DFT results

orthorhombic Ti4CN2 (Pnma, #62) (spin-unpolarized) was studied in r2SCAN+rVV10, where its formation energy equals -1.55 eV/atom.

Within r2SCAN+U, monoclinic Na2AgCoF7 (C2/c, #15) is found to have a calculated minimum direct band gap of 1.29 eV.